amorphous HfSiO₄, tantalum at the hafnium position, mean over sites by HSE06 hybrid DFT (remark: this method failed its lab check; a learned potential made the glass) → Anderson effective correlation energy U for the 0 charge state 0.54 eV
amorphous Zr₂Al₂O₇, zirconium on the aluminum site, mean over sites by HSE06 hybrid DFT (remark: this method failed its lab check; a learned potential made the glass; only 3 of 6 sites gave a value) → Anderson effective correlation energy U for the 0 charge state 0.05 eV
amorphous Si3N4, Ir on Si's site, mean over sites by HSE06 hybrid DFT (remark: this method failed its lab check in oxides; a learned potential made the glass) → Anderson effective correlation energy U for the 0 charge state 0.84 eV, Anderson effective correlation energy U for the -1 charge state 1.24 eV, Anderson effective correlation energy U for the -2 charge state 0.68 eV
amorphous Al₂HfO₅, selenium at the oxygen position, mean over sites by HSE06 hybrid DFT (remark: this method failed its lab check; a learned potential made the glass) → Anderson effective correlation energy U for the +1 charge state -0.33 eV
amorphous Si2N2O, Br on N's site, mean over sites by HSE06 hybrid DFT (remark: this method failed its lab check in oxides; a learned potential made the glass; only 1 of 6 sites gave a value) → Anderson effective correlation energy U for the +1 charge state -0.02 eV
amorphous Si₄N₂O₅, interstitial carbon, mean over sites by HSE06 hybrid DFT (remark: this method failed its lab check in oxides; a learned potential made the glass; HSE06 spreads holes too much in silica; only 3 of 6 sites gave a value) → Anderson effective correlation energy U for the 0 charge state 2.42 eV
amorphous Al₂O₃, cerium at the aluminum position, mean over sites by HSE06 hybrid DFT (remark: this method failed its lab check; a learned potential made the glass; only 2 of 6 sites gave a value) → Anderson effective correlation energy U for the 0 charge state 3.24 eV
amorphous LaAlO₃, silicon at the oxygen position, mean over sites by HSE06 hybrid DFT (remark: this method failed its lab check; a learned potential made the glass) → Anderson effective correlation energy U for the +1 charge state -0.56 eV, Anderson effective correlation energy U for the 0 charge state 0.87 eV, Anderson effective correlation energy U for the -1 charge state -0.65 eV